First-principles data

- fluorinated (1̄11) facet of m-HfO₂ (θ_F = 18.3 nm⁻²), surface Hf atom (bonded to 4 F and 4 O; 2.2 Å below the adsorbate-free surface's top heavy atom) beside intact adsorbed SiH2(NHtBu)2, surface coverage 0.76 nm⁻²: PBEsol ΔSCF on r²SCAN+rVV10 geometries (remark: its lab check passed, but had no case like this; the surface is metastable, as it has a lower form; a bond of the surface opens; less sure, as electrons probably drifted into a level that the hole pulls down; less sure for a transition metal in a compound) Hf 4f7/2 relative binding energy (substrate line set to zero) 0.98 eV